| Crystal | System | Functional | Remark | Result |
|---|---|---|---|---|
| freestanding (011)-oriented monoclinic ZrO₂ (P21/c) thin film with a thickness of 16 cation layers | no adsorbates | LDA on r2SCAN+rVV10 geometries | not checked against measurements | γ_surf (mean of both faces) 1.69 J m-2; ΔE_tot w.r.t. the bulk P21/c phase 250.1 meV per cation; magnitude of the vacuum-level step across the film 0.00 eV |
| the reaction Al(C2H5)2* + RuCl2(CO)3* → Al(C2H5)2Cl* + RuCl(CO)3* on Al-terminated RuAl(100) | - | optB88-vdW//rev-vdW-DF2 | this method puts whole depositions too far uphill | ΔE_rxn (species adsorbed separately) -1.20 eV |
| a-In-Zn-O (cation ratio In:Zn = 1:1) | In atom (bonded to 6 O at 2.16 to 2.25 Å), melt-quench model no. 3, without defects | r2SCAN with semicore states | such values missed their lab check, which had only other elements; a learned potential made the glass | ¹¹⁵In NQCC (C_Q) 125 MHz |
| dissociative attachment of a free electron to SiF₂ClI (gas phase, products SiFClI⁻ and F) | - | CCSD(T)//ωB97X-D3(BJ) | not checked against measurements | 0 K thermochemical threshold energy 3.68 eV |
| product surface of O-H* + WF₆ → O-WF₅* + HF on methylated amorphous SiO₂ (a model for SiOCH with 2.8 Si-CH₃ and 1.4 OH per square nanometer) | H2 adsorbed, 1.45 nm² supercell, gas pressure 10 Pa | transition-state theory on optB88-vdW//r2SCAN+rVV10 | not checked against measurements; one patch of a glass that a learned potential made; the slab may have a lower form | log10 of the equilibrium fractional coverage of the molecular (non-dissociated) precursor state at 250 °C, ignoring its reactions -6.7 |
| the aqueous cleavage of the Si-Si bond of SiF3-Si(SiH3)3 (a cluster model of silicon) by water | 3 further explicit waters, in pure water, associative path | ωB97M-V/SMD//B3LYP-D4 | this method missed its lab check | Gibbs free energy of the reactant complex relative to the separated reactants at 25 °C 19.9 kJ mol⁻¹; Gibbs free energy of the first transition state (Si-O bond formation and H transfer) relative to the separated reactants at 25 °C 46.8 kJ mol⁻¹; free energy of intermediate 1 (adduct) at 25 °C with respect to the separated reactants 8.4 kJ mol⁻¹; ΔG_TS2 (Si-Si breaking, T = 25 °C, relative to the free reactants) 69.1 kJ mol⁻¹; free energy of intermediate 2, with the bond cleaved and a new group on the centre, relative to the isolated reactants at 25 °C 52.6 kJ mol⁻¹; relative free energy of TS3 (3 H transfers, 25 °C, isolated reactants = 0) 56.9 kJ mol⁻¹ |
| Si | S_{Si} defect, net spin moment: 0 μB for charge +2, 1 μB for charge +1 | DFT-r2SCAN | such energies were too low in their lab check | Eem^vert (e⁻ capture, initial q = +2) 0.54 eV; vertical photoionization energy for electron emission from charge state +1 0.59 eV; vertical PL energy, valence band hole captured by the defect at q = +1 0.19 eV; E_abs for hole photoemission to the valence band from q = +2 (vertical) 0.24 eV |
| AlN | Ni_{Al} defect | DFT-HSE06 | this method missed its lab check on levels | zero-phonon line (ZPL) for electron capture at q = 0 3.39 eV; structural relaxation energy after a defect of charge 0 captures an electron 0.70 eV; average phonon energy ⟨ħω⟩ for electron trapping at a defect of charge 0 91 meV; lower bound on the Huang–Rhys factor S for electron capture in charge state 0 7.8; classical electron capture barrier ΔEb (initial charge 0) 2.55 eV; vertical emission energy for radiative electron capture by the 0 state 2.68 eV |
| gas-phase EI fragmentation pathway TiF₄ + e⁻ → TiF₃ + F⁺ + 2e⁻ | - | ωB97M-V//ωB97X-D3(BJ) | not checked against measurements | 0 K thermochemical threshold energy 23.00 eV |
| amorphous multicomponent oxide with In, Ga and Zn cations in a mole ratio of 1:3:6 | Zn atom (neighbours O at 2.01, 2.08 and 2.11 Å; H at 1.70 Å; nearest metal Ga at 2.97 Å; 1.7 Å from the defect) at interstitial H (charge -1; as H on metal; nearest metals Zn at 1.7 Å, Zn at 1.7 Å, Zn at 2.9 Å, Ga at 3.0 Å and Zn at 3.3 Å) | r2SCAN ΔSCF | not checked against measurements; a learned potential made the glass; usually not the lowest form at this charge; includes a lasting rearrangement of the glass; without the cell's charged background, about 0.2 eV higher per unit of positive charge | Zn 2p XPS binding energy shift vs. the mean over Zn atoms in the defect-free film 0.68 eV |
| gas-phase protolysis MoH2Cp2 + HCl → MoH2CpCl + CpH | - | PBE0-D3(BJ)//ωB97X-D3(BJ) | the same calculation in ωB97M-V missed its lab check on transition metals' reaction enthalpies | ΔHr(T = 298 K) 128.6 kJ mol⁻¹ |
| β-CSi | Li_{C} defect, 1×10²⁰ cm⁻³ defects in the +3 charge state, Li displaced on relaxation into an interstitial–vacancy-like pair, without phonon–carrier scattering | r2SCAN + T-matrix and Boltzmann transport | this method missed its lab check on dopants that give free carriers; the defect's scattering is probably a little low | average phonon-defect scattering rate at 2 THz 0.43 ns⁻¹; average phonon-defect scattering rate at 3 THz 3.1 ns⁻¹; average phonon-defect scattering rate at 4 THz 19 ns⁻¹; average phonon-defect scattering rate at 6 THz 340 ns⁻¹; average phonon-defect scattering rate at 8 THz 140 ns⁻¹; average phonon-defect scattering rate at 12 THz 120 ns⁻¹ |